Task: estimate the GGA-PBEsol result for ScAlTe2H2 (Pmm2).
Answer: longest H bond length in the first coordination shell 1.899 Å